Computed values

MACE-MPA-0 (machine-learned potential) gives Mg4ZnO5 [Immm] an average volume per atom of 10 Å³/atom.